compound & symmetry & system & method & result \\
\hline
GaAlNAs & R3m & (11-20) surface, 7.0 Å film & GGA-PBEsol & average distance from each atom to its closest neighbor 2.022 Å; geometric slab thickness excluding atomic radii 6.659 Å; smallest interatomic separation 1.845 Å \\
AcH$_2$ & #225 & - & GGA-PBEsol & density of states within about 0.4 eV of the Fermi energy 0.290 states/eV per atom \\
Ga$_3$As$_2$Sb & #119 & (100) slab, 6.3 Å thick film & GGA-PBE & average distance from each atom to its closest neighbor 2.532 Å; geometric slab thickness excluding atomic radii 4.902 Å; smallest interatomic separation 2.492 Å \\
ordered Ge$_{1.5}$Si$_{1.5}$N$_4$ & #5 & substitutional boron on the silicon site (BSi) (site 2 of 2), sublattice concentration 1/6 & PET-OMat-S (machine-learned potential) & energy of substitution 2.50 eV \\